Relaxed structures from a DFT study of these cases:
- a regular Ge-Ge bond with added 2 F near the interface of GeO2 on Ge(001)
- a regular Ge-Ge bond near the interface of GeO2 on Ge(001)

They can include metastable forms and reference structures, such as a clean host or a free molecule. Learned potentials proposed many of the starting structures, and made any amorphous part.

A periodic cell (F2Ge124H6O63), relaxed in r2SCAN:
195
Lattice="11.3532 0 0 0 11.3532 0 0.4811 -0.3806 28.5721" pbc="T T T"
O 4.998 4.826 0.114
H 4.341 9.281 0.056
O 5.789 0.556 0.59
O 3.154 2.821 0.828
O 8.574 8.229 0.789
H 11.141 5.425 1.016
Ge 7.209 1.363 1.313
Ge 2.028 7.43 1.279
Ge 9.758 9.472 1.315
Ge 1.963 1.646 1.455
Ge 4.274 4.023 1.518
Ge 10.176 4.355 1.524
Ge 3.857 9.165 1.483
Ge 7.446 7.11 1.653
Ge 2.938 5.631 2.748
Ge 0.192 8.392 2.654
Ge 3.052 11.173 2.708
Ge 8.6 11.186 2.654
Ge 0.172 2.751 2.759
Ge 5.912 2.783 2.831
Ge 5.729 8.353 2.853
Ge 8.736 5.591 3.018
Ge 10.067 1.262 4.09
Ge 1.521 9.874 4.148
Ge 4.487 1.25 4.159
Ge 1.545 4.197 4.195
Ge 7.18 9.855 4.17
Ge 7.257 4.166 4.314
Ge 4.393 6.906 4.275
Ge 10.21 7.039 4.261
Ge 3.016 2.721 5.53
Ge 8.704 2.687 5.602
Ge 2.958 8.419 5.581
Ge 8.67 8.45 5.565
Ge 0.114 11.256 5.586
Ge 5.81 5.543 5.709
Ge 0.194 5.581 5.687
Ge 5.85 11.25 5.662
Ge 1.57 1.331 6.973
Ge 10.099 4.132 7.034
Ge 7.266 7.02 7.016
Ge 4.396 9.818 7.022
Ge 10.064 9.844 7.026
Ge 7.283 1.305 7.059
Ge 4.392 4.097 7.059
Ge 1.602 7.003 7.073
Ge 2.978 -0.092 8.405
Ge 0.18 2.73 8.445
Ge 8.664 5.573 8.416
Ge 5.834 8.413 8.448
Ge 11.491 8.419 8.435
Ge 8.683 -0.109 8.482
Ge 5.839 2.709 8.459
Ge 3.005 5.557 8.475
Ge 7.252 4.164 9.842
Ge 10.072 6.988 9.846
Ge 1.575 9.836 9.829
Ge 4.395 1.302 9.858
Ge 10.125 1.306 9.877
Ge 1.579 4.142 9.896
Ge 4.434 6.98 9.88
Ge 7.244 9.833 9.886
Ge 8.693 2.761 11.235
Ge 0.201 -0.12 11.287
Ge 5.797 -0.109 11.281
Ge 3.01 2.716 11.315
Ge 5.833 5.54 11.293
Ge 11.499 5.593 11.263
Ge 2.995 8.433 11.25
Ge 8.656 8.389 11.29
Ge 7.217 1.38 12.615
Ge 1.623 1.261 12.743
Ge 10.106 4.16 12.674
Ge 1.575 7.019 12.664
Ge 7.223 6.966 12.711
Ge 4.376 9.839 12.721
Ge 10.129 9.796 12.676
Ge 4.418 4.149 12.752
Ge 8.646 -0.079 13.921
Ge 11.557 2.743 14.054
Ge 8.656 5.544 14.096
Ge 2.963 5.614 14.101
Ge 5.734 8.355 14.106
Ge 5.852 2.722 14.169
Ge 11.546 8.392 14.157
Ge 3.035 -0.125 14.258
Ge 10.031 1.316 15.324
Ge 7.215 9.869 15.287
Ge 1.646 4.122 15.504
Ge 10.172 6.845 15.502
Ge 7.242 4.192 15.582
Ge 4.274 7.024 15.639
Ge 4.515 1.282 15.679
Ge 1.609 9.744 15.688
F 1.547 1.357 16.502
Ge 8.812 8.566 16.519
Ge 11.589 0.125 16.696
Ge 8.912 2.889 16.782
Ge 11.352 5.222 16.904
Ge 5.639 5.485 16.936
F 10.172 9.7 16.93
Ge 5.993 11.126 16.931
Ge 3.328 3.04 16.962
O 10.102 4.055 17.338
Ge 2.943 8.388 17.298
O 4.523 4.251 17.542
H 6.943 0.575 17.818
H 0.533 5.649 18.249
O 8.184 8.587 18.16
O 8.44 2.143 18.327
O 6.329 6.426 18.282
O 11.104 0.487 18.353
Ge 4.667 9.731 18.433
O 2.6 2.568 18.499
O 2.054 7.4 18.559
O 3.934 -0.241 19.275
O 10.615 7.521 19.326
O 6.815 3.94 19.612
Ge 9.157 8.466 19.618
O 1.092 9.729 19.562
O 5.451 8.755 19.7
Ge 8.298 3.007 19.834
Ge 6.378 7.275 19.823
Ge 0.91 8.003 19.758
Ge 11.15 10.883 19.798
Ge 2.701 3.063 20.154
O 9.73 3.943 20.151
O 9.656 10.039 20.206
O 3.93 4.279 20.374
O 1.216 3.854 20.593
O 7.958 7.619 20.554
Ge 5.602 4.449 20.79
Ge 3.996 0.27 20.935
O 11.624 0.659 21.011
O 2.955 1.645 21.139
O 5.769 6.168 21.06
O 8.092 1.896 21.164
O 5.649 0.685 21.338
Ge 11.002 3.885 21.346
O 1.176 7.617 21.443
O 3.492 10.277 21.915
Ge 6.625 1.898 22.121
O 10.843 5.416 22.13
O 5.946 3.512 22.227
O 10.71 2.704 22.59
O 5.674 8.454 22.582
Ge 11.271 1.054 22.667
Ge 0.39 6.748 22.763
O 10.077 -0.056 23.235
Ge 4.41 9.53 23.192
O 10.422 7.585 23.602
O 1.3 0.97 23.737
O 3.418 2.861 23.655
O 7.69 6.429 23.696
Ge 6.101 7.188 23.747
O 7.038 1.501 23.752
O 1.687 6.284 23.848
O 4.65 6.16 23.931
H 3.921 3.574 24.067
O 3.208 8.652 24.107
O 5.022 10.848 24.17
Ge 3.167 6.956 24.526
Ge 2.101 2.251 24.619
Ge 9.222 6.739 24.596
O 7.927 10.332 24.631
Ge 6.574 0.091 24.661
Ge 9.529 -0.296 24.886
O 0.983 3.565 24.876
O 10.033 5.266 25.099
O 6.009 8.23 25.172
O 10.476 9.772 25.569
H 9.51 0.971 25.715
Ge 11.224 4.324 25.972
O 8.72 7.631 26.031
O 2.788 1.552 26.067
O 6.433 0.675 26.305
O 3.07 6.701 26.257
Ge 7.074 8.01 26.523
O 1.699 10.199 26.478
O 10.369 3.014 26.778
O 0.452 7.735 26.918
Ge 11.528 9.453 26.895
Ge 2.649 0.161 27.095
O 0.842 5.111 27.209
O 6.375 6.603 27.282
Ge 1.732 6.628 27.416
O 6.894 9.448 27.505
O 4.192 10.779 27.474
O 8.108 4.35 27.65
Ge 5.933 10.935 27.562
Ge 9.35 3.225 28.204
Ge 6.94 5.411 28.437
O 10.808 9.925 28.425
O 1.767 0.636 28.529
O 8.601 1.65 28.514

A periodic cell (F2Ge124H6O63), relaxed in r2SCAN:
195
Lattice="11.3532 0 0 0 11.3532 0 0.4811 -0.3806 28.5721" pbc="T T T"
O 4.977 4.818 0.112
H 4.319 9.291 0.061
O 5.792 0.514 0.565
O 3.136 2.803 0.833
O 8.566 8.219 0.783
H 11.125 5.409 1.016
Ge 7.195 1.342 1.294
Ge 2.021 7.422 1.276
Ge 9.752 9.457 1.316
Ge 1.947 1.628 1.464
Ge 4.257 4.009 1.515
Ge 10.155 4.343 1.522
Ge 3.84 9.16 1.488
Ge 7.425 7.101 1.63
Ge 8.581 11.17 2.647
Ge 2.918 5.616 2.745
Ge 0.176 8.368 2.653
Ge 3.027 11.157 2.722
Ge 0.146 2.733 2.755
Ge 5.892 2.758 2.819
Ge 5.71 8.336 2.848
Ge 8.705 5.577 3.007
Ge 10.04 1.244 4.09
Ge 4.465 1.234 4.16
Ge 1.519 4.179 4.189
Ge 7.157 9.839 4.164
Ge 1.493 9.852 4.153
Ge 7.23 4.145 4.306
Ge 4.371 6.889 4.272
Ge 10.183 7.019 4.255
Ge 2.986 2.7 5.526
Ge 8.672 2.666 5.6
Ge 2.93 8.395 5.582
Ge 8.641 8.429 5.559
Ge 11.433 11.232 5.589
Ge 5.78 5.518 5.707
Ge 0.161 5.558 5.68
Ge 5.823 11.228 5.659
Ge 1.537 1.309 6.971
Ge 10.065 4.113 7.032
Ge 7.236 7 7.011
Ge 4.366 9.798 7.019
Ge 10.025 9.819 7.03
Ge 7.247 1.284 7.059
Ge 4.356 4.074 7.058
Ge 1.567 6.976 7.07
Ge 11.494 2.706 8.442
Ge 8.626 5.549 8.415
Ge 5.799 8.39 8.443
Ge 11.45 8.386 8.433
Ge 2.944 11.238 8.403
Ge 5.798 2.682 8.461
Ge 2.965 5.527 8.476
Ge 8.636 11.218 8.485
Ge 7.209 4.142 9.839
Ge 1.535 9.806 9.816
Ge 4.352 1.277 9.866
Ge 10.077 1.285 9.87
Ge 1.536 4.111 9.902
Ge 4.402 6.95 9.869
Ge 10.032 6.957 9.853
Ge 7.192 9.811 9.898
Ge 8.639 2.733 11.233
Ge 2.954 8.394 11.229
Ge 5.739 -0.134 11.305
Ge 11.509 -0.146 11.264
Ge 2.965 2.688 11.328
Ge 5.789 5.513 11.294
Ge 11.448 5.55 11.276
Ge 8.607 8.36 11.29
Ge 7.157 1.374 12.631
Ge 1.549 6.979 12.647
Ge 1.563 1.217 12.739
Ge 10.042 4.116 12.691
Ge 7.179 6.936 12.717
Ge 4.301 9.794 12.729
Ge 10.082 9.785 12.655
Ge 4.373 4.127 12.759
Ge 8.605 -0.089 13.909
Ge 11.494 2.678 14.063
Ge 8.607 5.516 14.116
Ge 2.914 5.579 14.115
Ge 5.684 8.328 14.105
Ge 11.512 8.368 14.1
Ge 5.787 2.712 14.201
Ge 2.931 -0.19 14.271
Ge 7.18 9.861 15.254
Ge 9.958 1.28 15.369
Ge 10.177 6.851 15.447
Ge 1.577 4.066 15.491
Ge 7.172 4.199 15.627
Ge 4.238 6.993 15.646
Ge 4.42 1.223 15.653
Ge 1.504 9.653 15.73
Ge 8.617 8.374 16.459
F 1.452 1.207 16.665
Ge 11.459 0.032 16.782
Ge 8.846 2.893 16.798
Ge 5.964 -0.216 16.886
Ge 3.219 2.943 16.948
Ge 11.313 5.217 16.873
Ge 5.54 5.452 17
F 7.382 7.276 17.141
O 10.001 4.119 17.304
Ge 2.941 8.356 17.317
O 4.539 4.045 17.377
H 6.898 0.627 17.751
O 9.105 9.247 17.919
H 0.518 5.653 18.204
O 10.927 0.309 18.434
O 8.44 2.153 18.36
Ge 4.644 9.778 18.409
O 2.497 2.646 18.538
O 5.635 6.17 18.636
O 2.148 7.343 18.612
O 3.96 -0.183 19.271
O 10.725 7.43 19.39
Ge 9.345 8.52 19.5
O 1.167 9.683 19.553
O 7.076 4.131 19.679
O 5.531 8.847 19.651
Ge 6.297 7.289 19.814
Ge 1.004 7.955 19.805
Ge 8.449 3.042 19.863
Ge 11.226 10.811 19.923
O 9.996 3.808 20.083
O 8.012 7.571 20.051
Ge 2.831 3.145 20.167
O 4.113 4.32 20.244
O 9.831 9.889 20.489
O 1.431 3.983 20.777
Ge 5.749 4.549 20.769
Ge 4.084 0.316 20.935
O 0.446 0.624 21.053
O 3.111 1.735 21.157
O 8.184 1.958 21.205
O 5.949 6.25 21.226
O 5.752 0.692 21.32
Ge 11.156 3.893 21.382
O 1.268 7.606 21.497
O 3.545 10.329 21.906
Ge 6.685 1.942 22.112
O 10.865 5.421 22.142
O 5.989 3.544 22.184
O 5.699 8.501 22.532
O 10.836 2.694 22.602
Ge 11.415 1.054 22.701
Ge 0.421 6.748 22.788
Ge 4.444 9.56 23.188
O 10.215 -0.055 23.258
O 7.728 6.436 23.622
Ge 6.12 7.169 23.631
O 10.446 7.591 23.608
O 3.505 2.935 23.727
O 1.45 0.993 23.758
O 7.046 1.56 23.76
O 4.653 6.166 23.87
O 1.698 6.294 23.899
H 3.965 3.69 24.114
O 3.236 8.668 24.082
O 5.053 10.869 24.175
Ge 3.201 6.975 24.519
Ge 6.607 0.127 24.644
Ge 9.232 6.731 24.573
O 7.962 10.376 24.558
Ge 2.182 2.301 24.662
Ge 9.564 -0.28 24.874
O 1.005 3.568 24.89
O 10.047 5.259 25.082
O 6.026 8.191 25.085
O 10.418 9.756 25.617
H 9.538 0.993 25.693
Ge 11.239 4.334 25.973
O 8.703 7.589 26.015
O 2.832 1.611 26.131
O 6.47 0.668 26.303
O 3.115 6.723 26.255
O 1.659 10.278 26.415
Ge 7.046 7.97 26.466
O 10.378 3.028 26.783
O 0.499 7.763 26.899
Ge 11.537 9.473 26.896
Ge 2.658 0.176 27.09
O 0.858 5.133 27.203
O 6.341 6.573 27.241
Ge 1.764 6.642 27.402
O 6.863 9.407 27.45
O 4.192 10.754 27.427
Ge 5.934 10.909 27.528
O 8.085 4.332 27.638
Ge 9.337 3.22 28.196
Ge 6.916 5.402 28.412
O 10.841 9.915 28.446
O 1.775 0.592 28.541
O 8.598 1.639 28.506

A periodic cell (F2Ge124H6O63, charge +2), relaxed in r2SCAN:
195
Lattice="11.3532 0 0 0 11.3532 0 0.4811 -0.3806 28.5721" pbc="T T T"
H 4.347 9.272 0.043
O 4.996 4.822 0.113
O 5.789 0.543 0.597
O 3.15 2.82 0.841
O 8.571 8.233 0.794
H 11.147 5.427 1.019
Ge 7.204 1.364 1.292
Ge 2.018 7.422 1.252
Ge 9.757 9.476 1.297
Ge 1.953 1.644 1.443
Ge 4.272 4.024 1.508
Ge 10.17 4.356 1.496
Ge 3.851 9.157 1.464
Ge 7.44 7.104 1.629
Ge 0.194 8.386 2.65
Ge 0.159 2.756 2.75
Ge 2.928 5.642 2.747
Ge 3.051 11.166 2.699
Ge 8.6 11.194 2.653
Ge 5.912 2.779 2.833
Ge 5.726 8.354 2.843
Ge 8.733 5.586 3.004
Ge 4.483 1.246 4.141
Ge 10.066 1.264 4.081
Ge 1.518 9.873 4.135
Ge 7.176 9.857 4.15
Ge 1.539 4.196 4.177
Ge 10.204 7.036 4.241
Ge 7.256 4.167 4.303
Ge 4.394 6.908 4.263
Ge 3.012 2.721 5.531
Ge 8.704 2.687 5.607
Ge 2.954 8.42 5.583
Ge 8.665 8.448 5.565
Ge 0.113 11.255 5.586
Ge 5.807 5.544 5.709
Ge 0.192 5.586 5.687
Ge 5.845 11.246 5.663
Ge 1.566 1.329 6.965
Ge 7.277 1.304 7.048
Ge 4.388 4.1 7.05
Ge 10.1 4.135 7.026
Ge 7.263 7.019 7.009
Ge 4.393 9.817 7.014
Ge 10.059 9.846 7.015
Ge 1.599 7.004 7.066
Ge 2.974 -0.091 8.416
Ge 8.665 5.576 8.428
Ge 11.485 8.424 8.445
Ge 8.679 -0.11 8.492
Ge 0.178 2.728 8.456
Ge 5.833 2.711 8.466
Ge 3.002 5.557 8.485
Ge 5.831 8.413 8.457
Ge 7.247 4.165 9.839
Ge 10.071 6.994 9.847
Ge 1.569 9.84 9.83
Ge 4.391 1.303 9.856
Ge 10.119 1.305 9.877
Ge 1.577 4.143 9.895
Ge 4.428 6.984 9.88
Ge 7.24 9.831 9.886
Ge 0.195 -0.117 11.311
Ge 5.792 -0.108 11.297
Ge 3.007 2.718 11.333
Ge 8.684 2.761 11.254
Ge 5.832 5.545 11.309
Ge 11.498 5.595 11.283
Ge 2.987 8.434 11.272
Ge 8.655 8.392 11.312
Ge 7.214 1.374 12.624
Ge 10.097 4.164 12.678
Ge 1.569 7.021 12.678
Ge 7.217 6.974 12.721
Ge 4.366 9.846 12.726
Ge 10.13 9.792 12.69
Ge 1.624 1.262 12.753
Ge 4.418 4.152 12.755
Ge 8.639 -0.085 13.955
Ge 11.547 2.749 14.082
Ge 8.657 5.549 14.127
Ge 2.963 5.612 14.132
Ge 5.724 8.36 14.13
Ge 5.847 2.722 14.193
Ge 11.544 8.391 14.192
Ge 3.029 -0.122 14.288
Ge 10.028 1.316 15.335
Ge 7.189 9.877 15.309
Ge 1.631 4.131 15.521
Ge 10.164 6.854 15.534
Ge 7.234 4.196 15.589
Ge 4.511 1.286 15.694
Ge 4.264 7.039 15.652
Ge 1.61 9.746 15.706
F 1.546 1.362 16.521
Ge 8.792 8.58 16.554
Ge 11.587 0.135 16.736
Ge 8.899 2.881 16.816
F 10.153 9.731 16.886
Ge 5.983 -0.218 16.968
Ge 3.316 3.049 17.001
Ge 11.346 5.227 16.957
Ge 5.641 5.5 16.975
O 10.094 4.051 17.329
Ge 2.939 8.398 17.34
O 4.511 4.27 17.544
H 6.941 0.597 17.833
O 8.183 8.63 18.191
O 8.412 2.152 18.348
H 0.521 5.612 18.315
O 6.318 6.465 18.297
O 11.088 0.49 18.379
O 2.587 2.579 18.525
Ge 4.66 9.746 18.481
O 2.032 7.394 18.556
O 3.926 -0.219 19.294
O 10.605 7.532 19.312
O 1.087 9.729 19.541
O 6.823 3.975 19.631
Ge 9.156 8.475 19.651
O 5.451 8.769 19.73
Ge 0.897 8.006 19.77
Ge 11.156 10.885 19.832
Ge 8.294 3.023 19.864
Ge 6.371 7.286 19.863
O 9.748 3.933 20.138
Ge 2.697 3.079 20.187
O 9.664 10.041 20.244
O 3.94 4.284 20.366
O 1.219 3.886 20.605
O 7.959 7.617 20.574
Ge 5.602 4.457 20.817
Ge 3.988 0.287 20.963
O 11.645 0.657 21.034
O 5.754 6.178 21.084
O 2.941 1.657 21.161
O 8.087 1.909 21.185
O 5.643 0.705 21.341
Ge 11.002 3.897 21.358
O 1.16 7.63 21.451
O 3.484 10.283 21.921
Ge 6.621 1.906 22.145
O 10.821 5.435 22.122
O 5.945 3.522 22.249
O 10.713 2.713 22.596
O 5.661 8.459 22.582
Ge 11.271 1.062 22.687
Ge 11.725 6.757 22.772
O 10.067 -0.044 23.239
Ge 4.398 9.533 23.201
O 10.404 7.596 23.606
O 3.43 2.857 23.66
O 7.675 6.432 23.695
Ge 6.086 7.189 23.744
O 1.298 0.974 23.757
O 7.033 1.504 23.771
O 4.636 6.16 23.928
O 1.668 6.289 23.854
H 3.937 3.567 24.072
O 3.194 8.654 24.11
O 5.008 10.854 24.177
Ge 3.155 6.957 24.52
Ge 2.109 2.258 24.624
Ge 9.206 6.741 24.594
O 7.914 10.33 24.64
Ge 6.563 0.089 24.668
Ge 9.515 -0.293 24.888
O 0.998 3.582 24.87
O 10.025 5.268 25.089
O 5.99 8.233 25.169
O 10.46 9.769 25.568
H 9.497 0.968 25.725
Ge 11.22 4.326 25.952
O 8.704 7.621 26.039
O 2.788 1.564 26.081
O 6.418 0.674 26.314
O 3.056 6.702 26.255
Ge 7.059 8.013 26.514
O 1.694 10.199 26.476
O 10.368 3.009 26.759
O 11.784 7.742 26.946
Ge 11.519 9.462 26.886
Ge 2.642 0.164 27.088
O 0.817 5.111 27.212
O 6.349 6.61 27.281
Ge 1.712 6.623 27.393
O 6.875 9.439 27.515
O 4.176 10.786 27.512
O 8.1 4.348 27.63
Ge 5.92 10.929 27.561
Ge 9.344 3.224 28.171
Ge 6.933 5.411 28.409
O 10.804 9.939 28.424
O 1.754 0.635 28.528
O 8.597 1.652 28.506

A periodic cell (F2Ge124H6O63), relaxed in r2SCAN:
195
Lattice="11.3532 0 0 0 11.3532 0 0.4811 -0.3806 28.5721" pbc="T T T"
O 4.977 4.817 0.113
H 4.32 9.289 0.06
O 5.793 0.51 0.564
O 3.136 2.802 0.834
O 8.566 8.22 0.783
H 11.124 5.409 1.015
Ge 7.195 1.341 1.293
Ge 2.021 7.421 1.275
Ge 9.753 9.457 1.317
Ge 1.947 1.628 1.465
Ge 4.257 4.008 1.516
Ge 10.154 4.343 1.521
Ge 3.84 9.16 1.487
Ge 7.425 7.102 1.629
Ge 8.581 11.17 2.647
Ge 2.917 5.616 2.745
Ge 0.176 8.367 2.653
Ge 3.026 11.156 2.722
Ge 0.145 2.733 2.755
Ge 5.892 2.756 2.818
Ge 5.71 8.336 2.847
Ge 8.704 5.577 3.007
Ge 10.04 1.244 4.09
Ge 4.465 1.233 4.16
Ge 1.518 4.179 4.19
Ge 7.157 9.839 4.164
Ge 1.493 9.851 4.153
Ge 7.229 4.145 4.305
Ge 4.37 6.889 4.272
Ge 10.182 7.019 4.255
Ge 2.985 2.7 5.526
Ge 8.671 2.666 5.601
Ge 2.929 8.395 5.583
Ge 8.641 8.429 5.559
Ge 11.433 11.231 5.59
Ge 5.779 5.518 5.707
Ge 0.16 5.558 5.681
Ge 5.822 11.228 5.659
Ge 1.536 1.309 6.971
Ge 10.064 4.113 7.032
Ge 7.235 7 7.011
Ge 4.365 9.798 7.019
Ge 10.024 9.819 7.03
Ge 7.246 1.284 7.059
Ge 4.355 4.074 7.058
Ge 1.566 6.976 7.071
Ge 11.493 2.706 8.442
Ge 8.625 5.549 8.415
Ge 5.798 8.39 8.444
Ge 11.449 8.386 8.433
Ge 2.943 11.238 8.403
Ge 5.797 2.682 8.462
Ge 2.964 5.527 8.476
Ge 8.636 11.218 8.485
Ge 7.208 4.142 9.84
Ge 1.534 9.806 9.817
Ge 4.351 1.277 9.867
Ge 10.076 1.285 9.87
Ge 1.535 4.111 9.902
Ge 4.401 6.951 9.87
Ge 10.031 6.958 9.854
Ge 7.191 9.812 9.899
Ge 8.638 2.733 11.234
Ge 2.953 8.395 11.23
Ge 5.738 -0.134 11.306
Ge 11.508 -0.146 11.264
Ge 2.964 2.688 11.328
Ge 5.788 5.514 11.295
Ge 11.448 5.551 11.276
Ge 8.607 8.36 11.291
Ge 7.156 1.375 12.632
Ge 1.548 6.98 12.647
Ge 1.562 1.218 12.739
Ge 10.041 4.117 12.691
Ge 7.178 6.936 12.718
Ge 4.3 9.794 12.729
Ge 10.081 9.786 12.655
Ge 4.371 4.127 12.76
Ge 8.604 -0.088 13.909
Ge 11.493 2.679 14.063
Ge 8.606 5.516 14.117
Ge 2.912 5.58 14.116
Ge 5.683 8.329 14.105
Ge 11.511 8.369 14.1
Ge 5.786 2.713 14.202
Ge 2.93 -0.19 14.271
Ge 7.179 9.861 15.255
Ge 9.957 1.28 15.37
Ge 10.176 6.852 15.448
Ge 1.576 4.066 15.492
Ge 7.17 4.199 15.628
Ge 4.237 6.993 15.647
Ge 4.419 1.224 15.654
Ge 1.504 9.654 15.73
Ge 8.616 8.375 16.461
F 1.453 1.206 16.666
Ge 11.458 0.033 16.783
Ge 8.844 2.893 16.797
Ge 5.962 -0.217 16.886
Ge 3.218 2.944 16.949
Ge 11.311 5.217 16.873
Ge 5.54 5.452 17.002
F 7.381 7.278 17.144
O 9.997 4.121 17.302
Ge 2.94 8.356 17.317
O 4.539 4.046 17.377
H 6.897 0.626 17.752
O 9.103 9.251 17.92
H 0.517 5.653 18.204
O 10.929 0.311 18.436
O 8.44 2.152 18.36
Ge 4.642 9.778 18.409
O 2.497 2.647 18.539
O 5.637 6.169 18.639
O 2.146 7.341 18.61
O 3.958 -0.183 19.271
O 10.723 7.433 19.389
Ge 9.345 8.524 19.5
O 1.168 9.682 19.553
O 7.082 4.134 19.681
O 5.528 8.847 19.651
Ge 6.297 7.291 19.815
Ge 1.003 7.954 19.804
Ge 8.454 3.041 19.863
Ge 11.229 10.812 19.924
O 10.004 3.801 20.08
O 8.011 7.576 20.054
Ge 2.834 3.146 20.168
O 4.118 4.32 20.242
O 9.833 9.891 20.49
O 1.436 3.985 20.782
Ge 5.753 4.549 20.769
Ge 4.085 0.317 20.936
O 0.452 0.622 21.054
O 3.116 1.738 21.159
O 8.187 1.957 21.206
O 5.952 6.25 21.229
O 5.755 0.691 21.319
Ge 11.159 3.891 21.383
O 1.266 7.605 21.495
O 3.546 10.331 21.907
Ge 6.688 1.94 22.111
O 10.864 5.419 22.141
O 5.992 3.543 22.184
O 5.697 8.5 22.528
O 10.84 2.692 22.602
Ge 11.42 1.053 22.703
Ge 0.419 6.747 22.787
Ge 4.444 9.559 23.188
O 10.221 -0.058 23.259
O 7.728 6.433 23.617
Ge 6.119 7.165 23.624
O 10.444 7.59 23.606
O 3.507 2.939 23.729
O 1.455 0.994 23.759
O 7.047 1.559 23.76
O 4.651 6.164 23.864
O 1.697 6.293 23.897
H 3.969 3.692 24.12
O 3.236 8.667 24.08
O 5.055 10.867 24.177
Ge 3.201 6.974 24.517
Ge 6.609 0.126 24.644
Ge 9.231 6.728 24.569
O 7.963 10.376 24.556
Ge 2.185 2.303 24.663
Ge 9.566 -0.281 24.873
O 1.005 3.567 24.89
O 10.047 5.257 25.08
O 6.025 8.186 25.08
O 10.415 9.754 25.62
H 9.539 0.993 25.692
Ge 11.238 4.333 25.972
O 8.7 7.585 26.012
O 2.835 1.614 26.134
O 6.471 0.667 26.303
O 3.115 6.72 26.253
O 1.657 10.283 26.412
Ge 7.043 7.967 26.462
O 10.378 3.027 26.783
O 0.502 7.764 26.899
Ge 11.537 9.474 26.896
Ge 2.659 0.177 27.09
O 0.856 5.133 27.203
O 6.339 6.572 27.239
Ge 1.764 6.641 27.4
O 6.86 9.404 27.444
O 4.192 10.753 27.427
Ge 5.933 10.907 27.527
O 8.086 4.332 27.638
Ge 9.337 3.22 28.195
Ge 6.915 5.402 28.411
O 10.843 9.915 28.448
O 1.775 0.592 28.541
O 8.597 1.639 28.506
